Simulation summary

| Compound | Space group | System | Functional | Remark | Electron effective mass [m0] |
|---|---|---|---|---|---|
| TiSn4S9Se | Cm | - | r2SCAN+D3(BJ) | - | 0.86 |
| As2O3 | #5 | two-dimensional structure, 2-layer | BEEF-vdW | - | 2.36 |
| CdCl2 | #166 | two-dimensional structure, 2-layer | r2SCAN+D3(BJ) | - | 0.42 |
| LiNa4O4Ru | #5 | - | r²SCAN | doubtful | 5.26 |